monoclinic Ga4Al2P5N (#5), neutral Ga-site vacancy (next to 4 P), 36-atom cell by r2SCAN => average nearest-neighbor outward relaxation at the defect site -0.144 Å, maximum host-atom displacement Δr_max 0.320 Å
TiTa2Nb2N5 (I4/mmm), neutral N vacancy (next to 1 Nb, 4 Ta and 1 Ti), 50-atom cell by PBEsol => average nearest-neighbor outward relaxation at the defect site -0.109 Å, maximum host-atom displacement Δr_max 0.131 Å
trigonal Ti4Al2CN (#164), neutral Al-site vacancy, 32-atom cell by PBE => average nearest-neighbor outward relaxation at the defect site -0.001 Å, maximum host-atom displacement Δr_max 0.038 Å
monoclinic Al4SnO8 (#12), neutral Al-site vacancy (4-fold site), 39-atom cell by PBEsol => average nearest-neighbor outward relaxation at the defect site 0.142 Å, maximum host-atom displacement Δr_max 0.256 Å
rhombohedral InAl5N6 (#146), neutral Al-site vacancy (site 1 of 3), 24-atom cell by r2SCAN => average nearest-neighbor outward relaxation at the defect site 0.291 Å, maximum host-atom displacement Δr_max 0.365 Å
HfNb2TiSi4 (R3m), neutral Si vacancy (next to 3 Hf and 3 Ti), 32-atom cell by r2SCAN => average nearest-neighbor outward relaxation at the defect site 0.035 Å, maximum host-atom displacement Δr_max 0.070 Å
trigonal In2GaSb3 (#156), neutral In-site vacancy (site 1 of 2), 24-atom cell by r2SCAN => average nearest-neighbor outward relaxation at the defect site -0.337 Å, maximum host-atom displacement Δr_max 0.396 Å
rhombohedral ZnSiN2 (#160), neutral Zn-site vacancy, 28-atom cell by PBE => average nearest-neighbor outward relaxation at the defect site -0.024 Å, maximum host-atom displacement Δr_max 0.105 Å